Computed values

Crystal & Space group & System & Theory & Remark & Surface energy γ [J m-2] \\
\hline
InAl2F9 & P-3c1 & (10-10) surface & r2SCAN & - & 0.96 \\
W2OsB2 (tungsten osmium boride) & Pnnm, orthorhombic & (110) facet & r2SCAN & - & 2.99 \\
LiPbInO4 & Imma & (001) surface & r2SCAN & - & 0.98 \\
(10-12) intermetallic Mg2Ni3Zn surface & P6_3/mmc, hexagonal & NSP calculation & r2SCAN & - & 1.58 \\
(10-1) As1 Ge2 Te4 surface & C2/m, monoclinic & - & r2SCAN+rVV10 & - & 0.32 \\
BaSnSb2 & Pnma & (112) surface & r2SCAN+rVV10 & - & 0.50 \\
(21-31) intermetallic NaAg3Ga2 surface & P6/mmm, hexagonal & - & r2SCAN & - & 0.79 \\
HfSb (hafnium antimonide) & P2_13, cubic & (110) facet & r2SCAN & - & 1.21 \\
La4Bi3Se (lanthanum bismuth selenide) & P2/c, monoclinic & (10-1) facet & r2SCAN+rVV10 & - & 0.63 \\
(102) intermetallic Sr2CuGa3 surface & Fmmm, orthorhombic & - & r2SCAN & - & 0.72 \\
(211) Al1 Sb2 Te1 surface & P4/mmm, tetragonal & - & r2SCAN+rVV10 & - & 0.43 \\
MgGaAlTe4 (magnesium gallium aluminum telluride) & I-4, tetragonal & (101) facet & r2SCAN & may be polar & 0.38 \\
Y3Pt4Ge6 (yttrium platinum germanide) & P2_1/m, monoclinic & (10-1) facet & r2SCAN & - & 1.18 \\
Mg6ZnMnO8 & P4/mmm & (112) surface & r2SCAN+U & - & 2.53 \\
Nb7Mo2 & Immm & (301) surface & r2SCAN & - & 2.40 \\
CsTlHg2Se4 (cesium thallium mercury selenide) & I222, orthorhombic & (011) facet & r2SCAN & - & 0.17 \\
(0001) C40 TaGe2 surface & - & - & PBEsol & - & 2.00 \\
Sc6Al2N (scandium aluminum nitride) & Fm-3m, cubic & (110) facet & r2SCAN & - & 1.57 \\
(211) intermetallic HfMoZn4 surface & F-43m, cubic & - & r2SCAN & - & 2.02 \\
(102) Al2 Ge1 S1 surface & I-42d, tetragonal & - & r2SCAN & - & 0.82 \\
(100) Hf1 Se4 Te1 surface & P2/m, monoclinic & - & r2SCAN+rVV10 & - & 0.15 \\
(11-26) Cd1 Ga4 P4 S1 surface & R3m, rhombohedral & - & r2SCAN+rVV10 & - & 1.06 \\
BaHf(PO4)2 & C2/m & (101) surface & r2SCAN & - & 0.71 \\
Cu5Si2 (copper silicide) & Cmcm, orthorhombic & (191) facet & r2SCAN+rVV10 & - & 1.25 \\
Fe6AlB2 (iron aluminum boride) & Immm, orthorhombic & (101) facet & r2SCAN & - & 2.27 \\
(100) intermetallic Cs12Rb3Au4 surface & Im-3m, cubic & - & r2SCAN & perhaps lowered by a distortion & 0.10 \\
(011) β-NaGaO2 surface & - & - & r2SCAN & - & 1.25 \\
(10-2) La1 Ni1 O6 Ru1 Sr1 surface & Pc, monoclinic & - & r2SCAN & may be polar & 1.37 \\
(110) intermetallic Mn3Ga2Al surface & P4/mmm, tetragonal & - & r2SCAN & - & 1.46 \\
(100) cubic BaZrO3 surface & - & - & r2SCAN+rVV10 & - & 1.37 \\
(11-23) C3 N1 Ta6 surface & R3, rhombohedral & - & r2SCAN+rVV10 & - & 3.02 \\
RbLiZnO2 (rubidium lithium zinc oxide) & I-4m2, tetragonal & (001) facet & r2SCAN+rVV10 & may be polar & 1.67 \\